Crystal  Case  Theory  Remark  E$_B$(Cu 2p3/2) (E$_F$ = 0, calibrated to one experimental line) [eV]  Cu 2p3/2 binding energy shift relative to the substrate peak [eV]  Initial-state contribution to the Cu 2p3/2 core-level shift relative to the substrate peak [eV]  Screening component of the substrate-referenced copper 2p3/2 binding-energy shift [eV]
pristine copper (111) substrate  surface Cu atom (bonded to 3 Cu, and to C of the adsorbate; 1.9 Å above the adsorbate-free surface's top heavy atom) beside the adsorbed product of the step AlMe* → Al* + Me* (earlier: AlMe3 monomer dissociates at its bond to Me, then the fragment gives Me to the face), surface coverage 1.14 nm⁻²  r2SCAN ΔSCF on r2SCAN+rVV10 geometries  its lab check passed, but had no case like this; the product may have lower forms  932.09  -0.72  -0.75  0.03